First-principles data

At the r²SCAN level, Au2CrAl in I4/mmm, #139 shows a theoretical density of 12.12 g/cm3, an E_coh per atom of 3.73 eV atom⁻¹ and a density of states at the Fermi level of 0.274 per eV per atom.

According to r2SCAN+rVV10, GdAg14Cd6InSn6Te14Se14 in P1, #1 has a theoretical density of 5.98 g/cm3, a decomposition energy ΔEd (compound minus competing phases) of 74 meV/atom and an E_coh per atom of 3.08 eV atom⁻¹.